{"compound": "MnNa5S4", "space_group": "Pmmn", "method": "DFT (r2SCAN)", "elastic stiffness constant C44 [GPa]": 15.2, "elastic stiffness constant C55 [GPa]": 3.0, "elastic stiffness constant C66 [GPa]": 10.4}
{"compound": "InMoS2", "space_group": "P63/mmc", "method": "r²SCAN+rVV10", "real part of the dielectric function at 633 nm": 4.3, "imaginary part of the dielectric function at 633 nm": 7.5}
{"compound": "ordered Mg2Sn0.5Si0.5", "space_group": "P4/mmm", "method": "DFT (r2SCAN)", "average volume per atom [A^3/atom]": 23.4}
{"compound": "Pu3CaK2O12", "space_group": "C2/m", "method": "hybrid DFT (HSE06)", "calculated minimum vertical gap between the valence and conduction bands [eV]": 2.64}
{"compound": "PtMnTi2", "space_group": "P4/mmm", "method": "DFT (r2SCAN)", "ΔEf [eV per atom]": -0.61}
{"compound": "Cu3Pt2La", "space_group": "Cmmm", "method": "DFT (r2SCAN)", "elastic stiffness constant C11 [GPa]": 256, "elastic stiffness constant C12 [GPa]": 101, "elastic stiffness constant C13 [GPa]": 101, "elastic stiffness constant C22 [GPa]": 233, "elastic stiffness constant C23 [GPa]": 97.9, "elastic stiffness constant C33 [GPa]": 263}
{"compound": "RuSc3C4", "space_group": "C2/m", "method": "DFT (r2SCAN)", "volume-normalized absorption cross section of a small nanosphere in water (400–700 nm) [μm²/μm³]": 13, "volume-normalized absorption cross section of a small nanosphere in water (700–1350 nm) [μm²/μm³]": 4.7}
{"compound": "RhZr5", "space_group": "P4/mmm", "method": "DFT (r2SCAN)", "elastic stiffness constant C11 [GPa]": 180, "elastic stiffness constant C12 [GPa]": 76.8, "elastic stiffness constant C13 [GPa]": 87.5, "elastic stiffness constant C33 [GPa]": 125, "elastic stiffness constant C44 [GPa]": 58.7, "elastic stiffness constant C66 [GPa]": 33.8}
{"compound": "Sn4PdIr3Mg2", "space_group": "P-4m2", "method": "DFT (r2SCAN)", "L*": 81, "CIELAB a* (+ red, − green)": -1, "CIELAB b*": 4, "colour coordinate C* (CIELAB)": 4}
{"compound": "AlZr5", "space_group": "Cm", "method": "DFT (r2SCAN)", "Zr 4d contribution to N(EF) in states per eV per Zr atom": 0.83, "Al 3p contribution to N(EF) in states per eV per Al atom": 0.26}
{"compound": "Ag3KCl6", "space_group": "Cmmm", "method": "r²SCAN+rVV10", "calculated bandgap energy [eV]": 0.00}
{"compound": "Al2Se2BrCl", "space_group": "Cm", "method": "r²SCAN+rVV10", "calculated minimum vertical gap between the valence and conduction bands [eV]": 3.69}